DFT results

Calculations on AlHg₂CuS₄ (I4̄2m) with PET-OMat-S+D3(BJ) (machine-learned potential) yield a single-crystal elastic constant C44 of 28.44 GPa, a Poisson's ratio (Hill) of 0.358, an isotropic aggregate VP of 4.094 km s⁻¹, a speed of sound (shear waves, polycrystal) of 1.926 km s⁻¹ and a θD^el of 231.6 K.

With GGA-PBEsol, we obtain for Nb8Ga (Fmmm) a lowest ω_opt(Γ) (< 0 if imaginary) of 85.68 1/cm.